Crystal	System	Method	Remark	Result
silanol-terminated alpha-cristobalite SiO2 (101) surface (4.9 single OH/nm²) after a HCl uptake of 1.2 molecules/nm²	periodic surface cell, 1.63 nm² in area	HSE06//r²SCAN+rVV10	-	E_HOMO of the slab (vs. vacuum level) -7.99 eV; lowest unoccupied state of the slab, referenced to the vacuum level -1.61 eV
Si(100)-(2×1), with one H on each dimer atom	etch step (*Si)2SiH2 → the surface without it + SiH2(g) (SiH2 leaving; once the site has reacted with 1 H2), 1.18 nm² cell	r²SCAN+rVV10	its k-points omit Γ, so the gap may be too wide	HOMO level of the slab before the etch step (E_vac = 0) -5.26 eV; energy of the lowest unoccupied state of the initial slab, referenced to vacuum -3.52 eV; highest occupied eigenvalue of the reacted slab, referenced to the vacuum level, with no gas-phase products present -5.36 eV; position of the slab's lowest empty electronic level after the step and loss of any gaseous product (vacuum level set to zero) -4.35 eV